Calculated properties

With r²SCAN shifted to the HSE06 gap, we obtain for Gd4TiO4Se4 in C2/m a static index of refraction (electronic only) of 2.66, an ε_inf of 7.09, an index of refraction at 589 nm of 2.36, an optical anisotropy Δn in the long-wavelength limit of 0.525, a birefringence at 589 nm of 0.656 and a direct absorption edge (α = 1 μm⁻¹) of 1.41 eV. Calculations on FrCoCl3 in P6_3/mmc with r²SCAN+U+rVV10 shifted to the HSE06 gap yield a static index of refraction (electronic only) of 1.77, an ε_inf of 3.13, an index of refraction at 589 nm of 1.79, an optical anisotropy Δn in the long-wavelength limit of 0.025, a birefringence at 589 nm of 0.027 and an Abbe's number of 43. Calculations on Ba2MgPoO6 in Fm-3m with r²SCAN shifted to the HSE06 gap yield a static index of refraction (electronic only) of 2.04, an ε_inf of 4.18, an index of refraction at 589 nm of 2.15, a direct absorption edge (α = 1 μm⁻¹) of 2.52 eV, a calculated energy difference ΔE (absorption onset minus band gap) of 0.50 eV and a direct absorption edge (α = 10 μm⁻¹) of 3.47 eV. With r²SCAN+rVV10 shifted to the HSE06 gap, we obtain for TaP2NCl12 in C2/c a static index of refraction (electronic only) of 1.85, an ε_inf of 3.43, an index of refraction at 589 nm of 1.90, an optical anisotropy Δn in the long-wavelength limit of 0.023, a birefringence at 589 nm of 0.026 and an Abbe's number of 22. Calculations on C10H10Br2Cl4CoN2 in P-1 with r²SCAN+rVV10 shifted to the HSE06 gap yield a static index of refraction (electronic only) of 1.73, an ε_inf of 3.01, an index of refraction at 589 nm of 1.77, an optical anisotropy Δn in the long-wavelength limit of 0.126, a birefringence at 589 nm of 0.137 and an Abbe's number of 31. Calculations on Sr2Ca(BO3)2 in R-3m with r²SCAN shifted to the HSE06 gap yield a static index of refraction (electronic only) of 1.71, an ε_inf of 2.92, an index of refraction at 589 nm of 1.73, an optical anisotropy Δn in the long-wavelength limit of 0.059, a birefringence at 589 nm of 0.062 and an Abbe's number of 58. Calculations on CoTaTe2 in P3m1 with r²SCAN+rVV10 shifted to the HSE06 gap yield a static index of refraction (electronic only) of 3.97, an ε_inf of 15.8, an index of refraction at 589 nm of 3.87, an optical anisotropy Δn in the long-wavelength limit of 0.619, a birefringence at 589 nm of 0.858 and a direct absorption edge (α = 1 μm⁻¹) of 1.13 eV. With r²SCAN shifted to the HSE06 gap, we obtain for BaHgP2O7 in P-1 a static index of refraction (electronic only) of 1.75, an ε_inf of 3.05, an index of refraction at 589 nm of 1.77, an optical anisotropy Δn in the long-wavelength limit of 0.044, a birefringence at 589 nm of 0.050 and an Abbe's number of 47. Calculations on C16H15N3O5 in P-1 with r²SCAN+rVV10 shifted to the HSE06 gap yield a static index of refraction (electronic only) of 1.76, an ε_inf of 3.09, an index of refraction at 589 nm of 1.81, an optical anisotropy Δn in the long-wavelength limit of 0.205, a birefringence at 589 nm of 0.249 and a direct absorption edge (α = 1 μm⁻¹) of 3.63 eV. With r²SCAN+rVV10 shifted to the HSE06 gap, we obtain for Li2Tl2Se3S in C2 a static index of refraction (electronic only) of 2.62, an ε_inf of 6.85, an index of refraction at 589 nm of 3.09, an optical anisotropy Δn in the long-wavelength limit of 0.028, a birefringence at 589 nm of 0.093 and a direct absorption edge (α = 1 μm⁻¹) of 1.79 eV. Calculations on K4BaU3O12 in Im-3m with r²SCAN shifted to the HSE06 gap yield a static index of refraction (electronic only) of 1.93, an ε_inf of 3.72, an index of refraction at 589 nm of 1.98, an Abbe's number of 24, a direct absorption edge (α = 1 μm⁻¹) of 4.17 eV and a calculated energy difference ΔE (absorption onset minus band gap) of 0.26 eV. With r²SCAN shifted to the HSE06 gap + SOC, we obtain for CeThN2Te in I4mm a static index of refraction (electronic only) of 3.16, an ε_inf of 9.97, an index of refraction at 589 nm of 3.70, an optical anisotropy Δn in the long-wavelength limit of 0.238, a birefringence at 589 nm of 0.055 and a direct absorption edge (α = 1 μm⁻¹) of 1.42 eV. With r²SCAN+rVV10 shifted to the HSE06 gap, we obtain for alpha-tetraphosphorus tetrasulfide a static index of refraction (electronic only) of 2.47, an ε_inf of 6.12, an index of refraction at 589 nm of 2.62, an optical anisotropy Δn in the long-wavelength limit of 0.044, a birefringence at 589 nm of 0.072 and an Abbe's number of 12. Calculations on TlCaSCl in R3m with r²SCAN+rVV10 shifted to the HSE06 gap yield a static index of refraction (electronic only) of 2.19, an ε_inf of 4.78, an index of refraction at 589 nm of 2.30, an optical anisotropy Δn in the long-wavelength limit of 0.001, a birefringence at 589 nm of 0.011 and an Abbe's number of 15. With r²SCAN+U shifted to the HSE06 gap, we obtain for PbNiCr2O8 in P-3m1 a static index of refraction (electronic only) of 2.21, an ε_inf of 4.90, an index of refraction at 589 nm of 2.33, an optical anisotropy Δn in the long-wavelength limit of 0.070, a birefringence at 589 nm of 0.113 and an Abbe's number of 13. Calculations on ScSBr in Pmmn with r²SCAN+rVV10 shifted to the HSE06 gap yield a static index of refraction (electronic only) of 2.28, an ε_inf of 5.19, an index of refraction at 589 nm of 2.42, an optical anisotropy Δn in the long-wavelength limit of 0.151, a birefringence at 589 nm of 0.221 and an Abbe's number of 12.